DFT results

HLE16 run on SnPt2O6 (space group C2/m, monoclinic), applied [001]–[010] shear of +3% finished: calculated direct band gap = 2.010 eV
HSE06 run on In8AlGaP6Sb4 (space group C2), +3% shear strain between [100] and [010] finished: calculated direct band gap = 0.580 eV, energy difference ΔE with respect to the unstrained lattice = 3.099 meV atom⁻¹, shearing stress (τ) = 1.182 GPa
PBEsol run on Be2HgZnTeSe3 (space group Cm, monoclinic), under biaxial strain of -0.8% in the (001) plane finished: calculated direct band gap = 0.584 eV
sX-LDA run on arsenious sulfide (space group P-1, triclinic), uniaxial [010] strain of +1.5% finished: calculated direct band gap = 2.669 eV; vs expt.: unstrained As2S3 (phase not stated): smallest direct gap 2.8 eV (single crystal, absorption)
MGGAC run on GeIBr2 (space group C2/m, monoclinic), at p = 3 GPa finished: calculated direct band gap = 3.153 eV
r2SCAN+rVV10 run on Ag2TiS2Te (space group Cmc21, orthorhombic) finished: calculated direct band gap = 1.087 eV
MN12-SX run on silver aluminum ditelluride (space group I-42d, tetragonal) finished: calculated direct band gap = 2.136 eV; vs expt.: band gap 2.27 eV (chalcopyrite, 300 K)
evGW@r2SCAN run on scandium oxide fluoride (space group Pmmn, orthorhombic) finished: calculated direct band gap = 8.957 eV